Simulation summary

According to r2SCAN meta-GGA, ordered Cu₂Cd₀.₅Hg₀.₅SnTe₄ (No. 38) has an energy of mixing from Cu2CdSnTe4 and Cu2HgSnTe4 in the I-42m structure of 0.016 meV/atom.